Simulation summary

At the DD-RSH-CAM level, Er replacing Si in Si2CN4 (Aea2) shows an Er–N nearest-neighbour bond length for charge -1 of 2.17 angstrom and a displacement of Er from the lattice site in charge state -1 of 0.53 angstrom.